With EV93, we obtain for carbon dioxide (CO2) in C2/c, no. 15 (P = 1.5 GPa) a mh* (harmonic average over directions) of 3.127 m0. With OFR2, we obtain for K2PdS2 in Cmc2_1, no. 36 (remark: doubtful) a mh* (harmonic average over directions) of 1.646 m0. With r²SCAN, we obtain for SrCaS2O8 in R-3, no. 148 (-1.6% [0001] uniaxial strain) a mh* (harmonic average over directions) of 3.004 m0, an energy relative to the unstrained structure of 0.685 meV atom⁻¹ and a uniaxial stress (+ tensile, − compressive) of -0.799 GPa. With N12, we obtain for 8H-zinc sulfide (+2.4% equibiaxial strain in (11-20)) a mh* (harmonic average over directions) of 0.476 m0. Measurements on unstrained ZnS (phase not stated) find a hole mass of 0.59 m_e. Calculations on Mg2Cd2ZnSe5 in P1, no. 1 (same cell size and shape as Mg2Cd2ZnS5) with r²SCAN (remark: doubtful) yield a mh* (harmonic average over directions) of 0.432 m0. Calculations on Al6Si5 in R-3c, no. 167 (P = 20 GPa) with SCAN yield a mh* (harmonic average over directions) of 0.364 m0. Calculations on GaB2NP2 in P3m1, no. 156 with PBEsol yield a mh* (harmonic average over directions) of 0.373 m0, a Voigt–Reuss–Hill shear modulus of 131.8 GPa, an isotropic Young's modulus in the Voigt–Reuss–Hill (VRH) scheme of 313.1 GPa, an elastic stiffness constant C11 of 367.8 GPa and an elastic stiffness constant C12 of 70.69 GPa. Calculations on NaRhS2 in R3m with BEEF-vdW yield a mh* (harmonic average over directions) of 1.500 m0, a Voigt–Reuss–Hill shear modulus of 28.73 GPa, an isotropic Young's modulus in the Voigt–Reuss–Hill (VRH) scheme of 75.69 GPa, an elastic stiffness constant C11 of 142.2 GPa and an elastic stiffness constant C12 of 48.69 GPa. Calculations on Br in I-43m with GLLB-SC yield a mh* (harmonic average over directions) of 2.379 m0. With PBEsol, we obtain for ScY6GaN8 in P3m1, no. 156 (same cell size and shape as ScIn6GaN8) a mh* (harmonic average over directions) of 2.447 m0 and a median optical transition energy of 5.824 eV. Calculations on ZrO2 in Pca21 (+3% shear strain between [010] and [100]) with BLYP yield a mh* (harmonic average over directions) of 2.012 m0. Calculations on C2H6N4Se2 in P2_1/c, no. 14 with LDA yield a mh* (harmonic average over directions) of 1.329 m0.